Within r2SCAN, NiCuAl2Si2 in P-4m2 is found to have a volumetric mass density of 4.56 g/cm³, a decomposition energy (negative if stable) of 0 meV per atom, an E_coh per atom of 4.52 eV per atom and an electronic DOS g(EF) of 0.18 per eV per atom. Within r2SCAN+rVV10, aluminium arsenite in R-3 is found to have a volumetric mass density of 4.04 g/cm³, a decomposition energy (negative if stable) of 0 meV per atom and an E_coh per atom of 5.41 eV per atom. MgHf2S3 in R3m was studied in r2SCAN, where its volumetric mass density equals 7.71 g/cm³, its E_coh per atom equals 5.48 eV per atom and its electronic DOS g(EF) equals 0.038 per eV per atom. Experiment gives ZrNI (Pmmn) a density of 5.31 g/cm³ (FeOCl type, X-ray density, X-ray powder diffraction). FeOCl-type zirconium nitride iodide was studied in r2SCAN+D4, where its volumetric mass density equals 5.22 g/cm³ and its decomposition energy (negative if stable) equals -131 meV per atom. When PdBr2 (P21/c) is measured, the cohesive energy is 2.47 eV per atom (heats of formation). When PdBr2 (monoclinic, P21/c) is measured, the density is 5.173 g/cm³ (289 K). palladous bromide in C2/c was studied in r2SCAN+rVV10, where its volumetric mass density equals 5.50 g/cm³, its decomposition energy (negative if stable) equals 21 meV per atom and its E_coh per atom equals 2.85 eV per atom. Experimentally, AlN (phase not stated) has a density of 3.26 g/cm³ (298 K, hexagonal). Experimentally, AlN (wurtzite, P63mc) has a cohesive energy of 5.8 eV per atom. B1 aluminium nitride was studied in r2SCAN, where its volumetric mass density equals 4.14 g/cm³, its decomposition energy (negative if stable) equals 168 meV per atom and its E_coh per atom equals 5.65 eV per atom. Within r2SCAN+rVV10, sulfur(IV) chloride in P-1 is found to have a volumetric mass density of 2.35 g/cm³, a decomposition energy (negative if stable) of 59 meV per atom and an E_coh per atom of 1.95 eV per atom. K2AgIn3Se6 in C2/c was studied in r2SCAN+rVV10, where its volumetric mass density equals 4.65 g/cm³, its decomposition energy (negative if stable) equals -2 meV per atom and its E_coh per atom equals 3.34 eV per atom. Within r2SCAN+rVV10, barium imide in Pnma is found to have a volumetric mass density of 4.95 g/cm³, a decomposition energy (negative if stable) of -78 meV per atom and an E_coh per atom of 3.90 eV per atom. Within r2SCAN, BaBr2Cl4 in C2/m is found to have a volumetric mass density of 3.03 g/cm³, a decomposition energy (negative if stable) of 52 meV per atom and an E_coh per atom of 2.67 eV per atom. Within PBEsol, Zr3Sn in Pm-3m is found to have a volumetric mass density of 7.58 g/cm³ and an electronic DOS g(EF) of 1.22 per eV per atom. Within r2SCAN, Na3VSeS3 in Cc is found to have a volumetric mass density of 2.70 g/cm³, a decomposition energy (negative if stable) of 18 meV per atom and an E_coh per atom of 3.60 eV per atom. CaSc2S4 in Cmcm was studied in r2SCAN+rVV10, where its volumetric mass density equals 2.98 g/cm³, its decomposition energy (negative if stable) equals 10 meV per atom and its E_coh per atom equals 5.57 eV per atom. LiB6C in Amm2 was studied in r2SCAN, where its volumetric mass density equals 2.34 g/cm³, its decomposition energy (negative if stable) equals -35 meV per atom and its E_coh per atom equals 6.07 eV per atom. Experiment gives Li3P (P63/mmc) a density of 1.43 g/cm³ (Na3As type, 298 K). hexagonal trilithium phosphide in P6_3/mmc was studied in r2SCAN, where its volumetric mass density equals 1.47 g/cm³, its decomposition energy (negative if stable) equals -114 meV per atom and its E_coh per atom equals 2.83 eV per atom. Within PBE, ZrCuSn in F-43m is found to have a volumetric mass density of 7.48 g/cm³, a decomposition energy (negative if stable) of 93 meV per atom, an E_coh per atom of 4.60 eV per atom and an electronic DOS g(EF) of 0.56 per eV per atom. Within PBE, VPtAl in F-43m is found to have a volumetric mass density of 8.88 g/cm³, a decomposition energy (negative if stable) of 194 meV per atom, an E_coh per atom of 5.33 eV per atom and an electronic DOS g(EF) of 0.02 per eV per atom. Within r2SCAN, YAu2 in I4/mmm is found to have a volumetric mass density of 12.81 g/cm³, a decomposition energy (negative if stable) of -68 meV per atom, an E_coh per atom of 4.57 eV per atom and an electronic DOS g(EF) of 0.35 per eV per atom. formonitrile in Imm2 was studied in r2SCAN+D4, where its volumetric mass density equals 1.15 g/cm³ and its decomposition energy (negative if stable) equals 505 meV per atom. CsCuZrTe3 in Cmcm was studied in r2SCAN+rVV10, where its volumetric mass density equals 5.82 g/cm³, its E_coh per atom equals 4.04 eV per atom and its electronic DOS g(EF) equals 0.055 per eV per atom. Hg4TaCl6 in Ama2 was studied in r2SCAN+rVV10, where its volumetric mass density equals 6.86 g/cm³, its decomposition energy (negative if stable) equals -17 meV per atom, its E_coh per atom equals 2.80 eV per atom and its electronic DOS g(EF) equals 0.07 per eV per atom. Within r2SCAN, RuCuBe2 in P4/mmm is found to have a volumetric mass density of 7.52 g/cm³, an E_coh per atom of 4.75 eV per atom and an electronic DOS g(EF) of 0.291 per eV per atom. Within r2SCAN+rVV10, potassium dichloroargentate(I) in Pmn2_1 is found to have a volumetric mass density of 3.62 g/cm³ and an E_coh per atom of 3.13 eV per atom. Hf3CBi in Cmcm was studied in r2SCAN, where its volumetric mass density equals 13.36 g/cm³, its decomposition energy (negative if stable) equals 0 meV per atom, its E_coh per atom equals 6.38 eV per atom and its electronic DOS g(EF) equals 0.41 per eV per atom.